Simulation summary

Formula, System, Method, Remark, Arrhenius activation energy of the reaction from the adsorbed state (250 °C) [eV], Log10 of the rate constant of the reaction from the adsorbed state in s⁻¹ (250 °C), Log10 of the reverse rate constant in s⁻¹ (250 °C), Log10 of the reaction probability per collision (250 °C)
amorphous HfO2 with 6.7×10¹⁴ OH/cm², "reaction O-[C2H6ClSi]* + Hf(NMe2)4 → O-Hf(NMe2)3* + [C2H6ClSi]NMe2 (Hf(NMe2)4 = tetrakis(dimethylamido)hafnium) at a full inhibitor layer of dichlorodimethylsilane (bound by SiMe2Cl2 + H* → SiC2H6Cl* + HCl; 3.3 per nm²), 10 Pa gas pressure, 1.19 nm² cell", transition-state theory on optB88-vdW//r2SCAN+rVV10, not checked against measurements; a higher saddle may lie on the way; an unconfirmed saddle; one patch of a glass that a learned potential made; with estimated vibrations, 1.69, -5.6, 12.8, -16.3
amorphous SiO2 with 4.1×10¹⁴ OH/cm², "reaction [C6H6O3P]* + Ru(tmm)(CO)3 → [C6H6O3P]Ru(tmm)(CO)2* + CO (Ru(tmm)(CO)3 = tricarbonyl(trimethylenemethane)ruthenium) at a full inhibitor layer of phenylphosphonic acid (bound by PhPO3H2 + OH* → PC6H6O3* + H2O; 3.4 per nm²), less one molecule per cell,, 10 Pa gas pressure, 1.45 nm² cell", transition-state theory on HSE06-D3(BJ)//r2SCAN+rVV10, not checked against measurements; an unconfirmed saddle; one patch of a glass that a learned potential made; the slab has a lower form; with estimated vibrations, 1.79, -4.1, 8.1, -14.4